Calculated properties

Task: estimate the GGA-PBEsol result for GeMg2O6Si (space group R3) (+0.5% (0001) biaxial strain).
Answer: me* 0.39 m0